Calculated properties

When Sr$_2$ZrTaO$_6$ (Fm-3m) (uniaxially strained by -1.5% along [110], zero transverse strain) is calculated with r2SCAN, the density of states within about 0.2 eV of the Fermi energy is 0.193 states/eV per atom, the strain energy per atom is 2.837 meV per atom and the uniaxial stress (+ tensile, − compressive) is -4.504 GPa.

When SrCuTeO$_6$ (P312) is calculated with rSCAN, the magnetization M is 0.1 μB per atom.

We ran LDA on VRuNiSi$_3$ (R3m) and found that its density of states within about 0.2 eV of the Fermi energy is 0.550 states/eV per atom.

We ran PBEsol on SrAl2SnO6 (R32) and found that its electron effective mass is 0.26 m_0.

When Si$_4$CSn$_2$Ge (P1) (ordered, space group Cm, 100% unlike pairs) is calculated with PBEsol, the cell volume per atom is 20 Å³/atom.

When Pt2Cu2Al (R-3m) is calculated with HSE06, the cell volume per atom is 14 Å³/atom.

We ran r2SCAN on K$_4$HgP$_2$ (R-3m) (ε$_{biax}$ = +1% in the (11-20) plane, all other strains zero) and found that its average nearest-neighbor distance is 2.931 angstrom, its shortest P nearest-neighbour distance is 2.402 angstrom and its maximum first-shell bond length around phosphorus is 2.402 angstrom.

We ran r2SCAN+D3(BJ) on CuZrF$_6$ (P-3) and found that its a-axis lattice constant is 5.341 angstrom, its c-axis lattice parameter is 13.22 angstrom, its density ρ is 4.100 g/cc, its average nearest-neighbor distance is 1.974 angstrom and its shortest Cu–X distance (X any atom) is 1.997 angstrom.

When Au$_9$ZnGa$_2$ (P4/mmm) is calculated with PET-OMat-S (machine-learned potential), the E$_{form}$ is -0.1 eV per atom.

When Mo$_2$VSi$_2$ (P4/mbm) (+1.2% biaxial strain parallel to (001)) is calculated with r2SCAN, the density of states within about 0.2 eV of the Fermi energy is 0.750 states/eV per atom, the strain energy per atom is 3.959 meV per atom and the average of the two in-plane principal stresses (tension taken as positive) is 3.922 GPa.

When NbCrPt$_6$ (P-6m2) is calculated with r2SCAN, the Debye characteristic temperature from elastic data is 293.1 K.

We ran r2SCAN on Rb4SiO4 (P-1) (-3% uniaxial strain along [100], other dimensions held) and found that its strain energy per atom is 3.902 meV per atom and its uniaxial stress (+ tensile, − compressive) is -1.935 GPa.